Within PBEsol, Ag1 Cd1 Na1 S4 Si1 (I4̄) is found to have a volume of 22.6 Å³/atom. Be1 Cd1 Se1 Te1 (Pmm2) was studied in HSE06 (remark: without LO-TO splitting), where its top optical phonon equals 469 cm-1.